First-principles data

[r²SCAN+rVV10] Ba3GdTiS6 (R-3c, rhombohedral): magnitude of e²qQ/h at the Gd site = 652 MHz, highest ν_NQR(Gd) = 326 MHz, V_zz(Ti) = -7.33 ×10²¹ V/m², titanium electric field gradient (EFG) asymmetry parameter = 0.00, magnitude of e²qQ/h at the Ti site = 43.7 MHz, highest ν_NQR(Ti) = 9.37 MHz
[r2SCAN meta-GGA] Li2NH (Pnma, orthorhombic): magnitude of e²qQ/h at the H site = 0.255 MHz, highest ν_NQR(H) = 0.196 MHz
[r²SCAN+rVV10] K3SbSe4 (R3c, rhombohedral): magnitude of e²qQ/h at the Sb site = 22.5 MHz, highest ν_NQR(Sb) = 6.74 MHz
[r2SCAN meta-GGA] BaCu2BSe4 (I-42m, tetragonal): magnitude of e²qQ/h at the Cu site = 3.64 MHz, highest ν_NQR(Cu) = 1.82 MHz, V_zz(B) = 0.12 ×10²¹ V/m², boron electric field gradient (EFG) asymmetry parameter = 0.00, magnitude of e²qQ/h at the B site = 0.122 MHz, highest ν_NQR(B) = 0.061 MHz
[r²SCAN+rVV10] NbHTeSe (R3m, rhombohedral): magnitude of e²qQ/h at the H site = 0.042 MHz, highest ν_NQR(H) = 0.031 MHz, V_zz(Te) = -8.56 ×10²¹ V/m², tellurium electric field gradient (EFG) asymmetry parameter = 0.00, V_zz(Se) = -3.06 ×10²¹ V/m², selenium electric field gradient (EFG) asymmetry parameter = 0.00
[r2SCAN meta-GGA] Zr2Ir3Ge (R-3m): magnitude of e²qQ/h at the Ge site = 21.9 MHz, highest ν_NQR(Ge) = 3.64 MHz
[r2SCAN meta-GGA] Mg2Pd8As (Immm, orthorhombic): magnitude of e²qQ/h at the As site = 81.7 MHz, highest ν_NQR(As) = 42.7 MHz
[r2SCAN meta-GGA] Sr2Cu6ZnAl (C2/m): magnitude of e²qQ/h at the Zn site = 21.2 MHz, highest ν_NQR(Zn) = 6.35 MHz, V_zz(Al) = -2.32 ×10²¹ V/m², aluminum electric field gradient (EFG) asymmetry parameter = 0.42, magnitude of e²qQ/h at the Al site = 8.22 MHz, highest ν_NQR(Al) = 2.39 MHz
[r2SCAN meta-GGA] eringaite (Ca3Sc2Si3O12): magnitude of e²qQ/h at the Sc site = 11.0 MHz, highest ν_NQR(Sc) = 2.36 MHz, V_zz(Si) = -1.77 ×10²¹ V/m², silicon electric field gradient (EFG) asymmetry parameter = 0.00, V_zz(O) = 5.79 ×10²¹ V/m², oxygen electric field gradient (EFG) asymmetry parameter = 0.25
[r2SCAN meta-GGA] BaAuGe (P-6m2, hexagonal): magnitude of e²qQ/h at the Ge site = 31.6 MHz, highest ν_NQR(Ge) = 5.26 MHz
[r2SCAN meta-GGA] V5MoSb2 (P-4m2, tetragonal): magnitude of e²qQ/h at the Sb site = 13.7 MHz, highest ν_NQR(Sb) = 4.04 MHz
[r2SCAN meta-GGA] ZrIrPdZn (I-4m2, tetragonal): magnitude of e²qQ/h at the Pd site = 67.3 MHz, highest ν_NQR(Pd) = 20.2 MHz, V_zz(Zn) = -0.87 ×10²¹ V/m², zinc electric field gradient (EFG) asymmetry parameter = 0.00, magnitude of e²qQ/h at the Zn site = 2.56 MHz, highest ν_NQR(Zn) = 0.769 MHz
[r2SCAN meta-GGA] InNbTeO5(TeO3) (Pca2_1, orthorhombic): magnitude of e²qQ/h at the Nb site = 61.0 MHz, highest ν_NQR(Nb) = 9.95 MHz
[r2SCAN meta-GGA] SrMgIr2Ga2 (P-3m1): magnitude of e²qQ/h at the Mg site = 7.90 MHz, highest ν_NQR(Mg) = 2.37 MHz, V_zz(Ga) = 5.52 ×10²¹ V/m², gallium electric field gradient (EFG) asymmetry parameter = 0.00, magnitude of e²qQ/h at the Ga site = 22.8 MHz, highest ν_NQR(Ga) = 11.4 MHz
[r2SCAN meta-GGA] Ta2Mo (I4/mmm): magnitude of e²qQ/h at the Mo site = 0.522 MHz, highest ν_NQR(Mo) = 0.157 MHz
[r²SCAN+rVV10] K2NiAs2 (Cmcm, orthorhombic): magnitude of e²qQ/h at the As site = 140 MHz, highest ν_NQR(As) = 70.1 MHz